Calculated properties

reaction Rh(MeCp)* → Rh* + (MeCp)* on Rh(100)
functional: optB88-vdW//rev-vdW-DF2
remark: this method puts whole depositions too far uphill; a ligand is bound by another atom than usual; an adsorbate's ring lies on the surface, and has nearly left its metal
ΔE$_r$ (each adsorbed species calculated separately): -0.19 eV